First-principles data

r2SCAN+rVV10 run on Be2Te7Cl6 [Pnnm] finished: elastic constant (C11) = 45.1 GPa, elastic constant (C12) = 12.6 GPa, elastic constant (C13) = 19.6 GPa, elastic constant (C22) = 30.3 GPa, elastic constant (C23) = 11.1 GPa, elastic constant (C33) = 42.0 GPa
r2SCAN run on triclinic Al3Sr2O6F [P-1] finished: elastic constant (C24) = 2.2 GPa, elastic constant (C25) = -0.6 GPa, elastic constant (C26) = -6.5 GPa, elastic constant (C34) = 2.0 GPa, elastic constant (C35) = -3.8 GPa, elastic constant (C36) = -0.8 GPa
r2SCAN+rVV10 run on SrSn2P2 [P-3m1] finished: elastic constant (C11) = 87.7 GPa, elastic constant (C12) = 26.8 GPa, elastic constant (C13) = 15.5 GPa, elastic constant (C33) = 44.7 GPa, elastic constant (C44) = 18.5 GPa, elastic constant (C14) = 4.2 GPa
r2SCAN+rVV10 run on monoclinic C7H9NO [Pc] finished: elastic constant (C11) = 18.9 GPa, elastic constant (C12) = 9.0 GPa, elastic constant (C13) = 12.8 GPa, elastic constant (C22) = 11.5 GPa, elastic constant (C23) = 6.8 GPa, elastic constant (C33) = 48.5 GPa
r2SCAN run on monoclinic CdSrP4O12 [P21/c] finished: elastic constant (C44) = 29.7 GPa, elastic constant (C55) = 25.1 GPa, elastic constant (C66) = 33.4 GPa, elastic constant (C15) = -2.7 GPa, elastic constant (C25) = 5.2 GPa, elastic constant (C35) = 0.8 GPa
r2SCAN run on cuspidine-type Al2Nd4O9 finished: elastic constant (C44) = 66.5 GPa, elastic constant (C55) = 60.1 GPa, elastic constant (C66) = 68.6 GPa, elastic constant (C15) = 3.2 GPa, elastic constant (C25) = -3.0 GPa, elastic constant (C35) = 2.3 GPa
r2SCAN run on rhombohedral Ni4CuZn3 intermetallic [R-3m] (remark: elastically unstable) finished: elastic constant (C11) = 297 GPa, elastic constant (C12) = 143 GPa, elastic constant (C13) = 91.5 GPa, elastic constant (C33) = 348 GPa, elastic constant (C44) = 34.6 GPa, elastic constant (C14) = -67.6 GPa
r2SCAN run on orthorhombic MoCrRh4 intermetallic [Amm2] finished: elastic constant (C11) = 464 GPa, elastic constant (C12) = 146 GPa, elastic constant (C13) = 155 GPa, elastic constant (C22) = 424 GPa, elastic constant (C23) = 158 GPa, elastic constant (C33) = 431 GPa
r2SCAN run on monoclinic RuAgSbO6 [C2/c] finished: elastic constant (C11) = 229 GPa, elastic constant (C12) = 127 GPa, elastic constant (C13) = 60.5 GPa, elastic constant (C22) = 270 GPa, elastic constant (C23) = 63.4 GPa, elastic constant (C33) = 113 GPa
r2SCAN run on monoclinic silver sulfide AgS2 [Cc] finished: elastic constant (C44) = 10.1 GPa, elastic constant (C55) = 10.7 GPa, elastic constant (C66) = 14.4 GPa, elastic constant (C15) = 5.1 GPa, elastic constant (C25) = -5.2 GPa, elastic constant (C35) = -5.0 GPa
r2SCAN run on FeB-type zirconium monosilicide finished: elastic constant (C11) = 243 GPa, elastic constant (C12) = 110 GPa, elastic constant (C13) = 79.5 GPa, elastic constant (C22) = 257 GPa, elastic constant (C23) = 75.2 GPa, elastic constant (C33) = 312 GPa
r2SCAN run on trigonal BeSrAsH [P3m1] finished: elastic constant (C11) = 148 GPa, elastic constant (C12) = 31.0 GPa, elastic constant (C13) = 27.2 GPa, elastic constant (C33) = 104 GPa, elastic constant (C44) = 53.3 GPa, elastic constant (C14) = -18.2 GPa
r2SCAN run on Mg3ZnIn [C2/m] finished: elastic constant (C44) = 21.6 GPa, elastic constant (C55) = 16.5 GPa, elastic constant (C66) = 15.5 GPa, elastic constant (C15) = 2.3 GPa, elastic constant (C25) = 5.7 GPa, elastic constant (C35) = -5.8 GPa
r2SCAN run on cubic HfCoIrGa intermetallic [F-43m] finished: elastic constant (C11) = 267 GPa, elastic constant (C12) = 165 GPa, elastic constant (C44) = 98.2 GPa
r2SCAN+rVV10 run on Rb2AgPS4 [P-1] finished: elastic constant (C44) = 7.6 GPa, elastic constant (C55) = 8.3 GPa, elastic constant (C66) = 11.7 GPa, elastic constant (C14) = 0.2 GPa, elastic constant (C15) = -3.8 GPa, elastic constant (C16) = 4.5 GPa
r2SCAN run on orthorhombic Sr2NiRh2 intermetallic [Cmce] finished: elastic constant (C11) = 125 GPa, elastic constant (C12) = 51.9 GPa, elastic constant (C13) = 69.3 GPa, elastic constant (C22) = 87.6 GPa, elastic constant (C23) = 40.5 GPa, elastic constant (C33) = 103 GPa
r2SCAN run on Sr2Ag3AuAl4 [P-4m2] finished: elastic constant (C11) = 109 GPa, elastic constant (C12) = 29.0 GPa, elastic constant (C13) = 58.4 GPa, elastic constant (C33) = 87.7 GPa, elastic constant (C44) = 30.7 GPa, elastic constant (C66) = 22.4 GPa
r2SCAN+U run on rhombohedral sodium nickel cobalt oxide Na3NiCo3O8 [R-3m] finished: elastic constant (C11) = 351 GPa, elastic constant (C12) = 85.4 GPa, elastic constant (C13) = 57.3 GPa, elastic constant (C33) = 192 GPa, elastic constant (C44) = 58.0 GPa, elastic constant (C14) = -19.0 GPa
r2SCAN run on orthorhombic barium strontium lanthanum oxide BaSrLa4O8 [Pmc21] finished: elastic constant (C44) = 41.3 GPa, elastic constant (C55) = 39.4 GPa, elastic constant (C66) = 47.4 GPa
r2SCAN run on orthorhombic BaAg2InGa intermetallic [Imm2] finished: elastic constant (C44) = 21.7 GPa, elastic constant (C55) = 27.8 GPa, elastic constant (C66) = 10.5 GPa
r2SCAN run on svyatoslavite (CAS2) finished: elastic constant (C11) = 104 GPa, elastic constant (C12) = 56.3 GPa, elastic constant (C13) = 43.8 GPa, elastic constant (C22) = 140 GPa, elastic constant (C23) = 51.9 GPa, elastic constant (C33) = 157 GPa
r2SCAN run on triclinic calcium gold fluoride CaAuF6 [P-1] finished: elastic constant (C11) = 81.7 GPa, elastic constant (C12) = 11.1 GPa, elastic constant (C13) = 30.6 GPa, elastic constant (C22) = 61.8 GPa, elastic constant (C23) = 48.6 GPa, elastic constant (C33) = 80.9 GPa
r2SCAN+U run on triclinic Co(VO)2(PO4)2·4H2O [P-1] finished: elastic constant (C24) = 0.1 GPa, elastic constant (C25) = 0.2 GPa, elastic constant (C26) = 1.4 GPa, elastic constant (C34) = 0.2 GPa, elastic constant (C35) = 0.2 GPa, elastic constant (C36) = 0.0 GPa
r2SCAN run on tetragonal FeRh3Zn2 intermetallic [P4/mmm] finished: elastic constant (C11) = 291 GPa, elastic constant (C12) = 166 GPa, elastic constant (C13) = 157 GPa, elastic constant (C33) = 285 GPa, elastic constant (C44) = 115 GPa, elastic constant (C66) = 121 GPa